Simulation summary

Pt2 S2 Te4 Zr1 in P3m1 (ε_biax = +1.5% in the (0001) plane) was studied in r2SCAN+rVV10, where its a-axis length equals 3.900 angstrom, its cell parameter along the c axis equals 16.71 angstrom, its mass per unit volume equals 7.964 g cm⁻³, its average nearest-neighbor distance equals 2.680 angstrom, its shortest bond length from Zr to its first coordination sphere equals 2.889 angstrom and its maximum first-shell Zr–neighbour separation r_max equals 2.892 angstrom.
aluminum nitride in P42/mnm was studied in HSE06, where its a-axis length equals 5.281 angstrom, its cell parameter along the c axis equals 3.097 angstrom, its mass per unit volume equals 3.152 g cm⁻³, its average nearest-neighbor distance equals 1.862 angstrom and its mean interatomic distance between aluminum and its 4 nearest neighbouring atoms equals 1.886 angstrom. Measurements on AlN (point group 6mm, P63mc) find a density of 3.26 g/cm³.